Formula	Space group	Case	Theory	Remark	Result
Zr4Se3S	C2	-	r2SCAN meta-GGA	-	volume 19.6 Å³ per atom
D024 TiPt3	-	gold on the platinum site (AuPt) (site 1 of 2), sublattice concentration 1/24	GAM	doubtful: it includes the strain energy of another functional's geometry	substitution energy 1.09 eV
η-Ta2N3	-	-	r2SCAN meta-GGA	doubtful: the cell's symmetry or starting geometry may have kept it from a lower structure	formation energy -1.23 eV per atom
FeCo2NiB4	Pm	-	r2SCAN meta-GGA	-	density of states within about 0.4 eV of the Fermi level 0.343 states/eV per atom
Ir2CoNi	I4/mmm	-	r2SCAN meta-GGA	-	density of states within about 0.4 eV of the Fermi level 1.046 states/eV per atom; spin polarisation near the Fermi level 10.14 %; largest spin moment on one atom 2.031 μB
TaMo2N3(10-10) slab	P-31m	4.3 Å thick layer	PET-MAD-S 1.6 (machine-learned potential)	-	surface energy 2.87 J/m²
Pb4SnS4Se	Cm	neutral sulfur interstitial (S_{i}), calculated in a cell of 30 atoms	DFT-LDA	-	computed gap between filled and empty levels 0.000 eV
Nb4Rh	R-3m	-	HSE06 hybrid DFT	-	computed band gap 0.00 eV
In4Se3S	-	chlorine on the selenium site (ClSe) (site 3 of 3) in a sheet, sublattice concentration 1/12	HSE06 hybrid DFT	-	computed widest gap near the Fermi level 2.171 eV; computed gap between filled and empty levels 0.000 eV
SrRuO3	C2221	-	DFT (PBEsol)	-	density of states within about 0.4 eV of the Fermi level 0.602 states/eV per atom
ZrSnSiGeO8	I-4m2	-	rigid-ion Morse (force field)	-	shear modulus (Hill average) 71.84 GPa; Young's modulus (Hill average) 194.7 GPa; elastic constant C11 402.6 GPa; elastic constant C12 159.7 GPa; elastic constant C13 128.5 GPa; elastic constant C33 379.8 GPa
Ti2Se3	P-31c	-	OFR2	-	density of states within about 0.4 eV of the Fermi level 0.691 states/eV per atom
SnGe11Si4	P1	neutral silicon-site vacancy (VSi) (site 1 of 4), calculated in a cell of 32 atoms	DFT (PBEsol)	-	density of states within about 0.4 eV of the Fermi level 0.168 states/eV per atom
MgTiNi4	F-43m	-	r2SCAN meta-GGA	-	density of states within about 0.4 eV of the Fermi level 0.792 states/eV per atom
Ti4NiGaN2	P-6m2	-	DFT-LDA	-	density of states within about 0.2 eV of the Fermi level 0.730 states/eV per atom
Cs2SnBr2Cl2I2	Fmmm	-	HSE06 hybrid DFT	-	electron effective mass 0.45 electron masses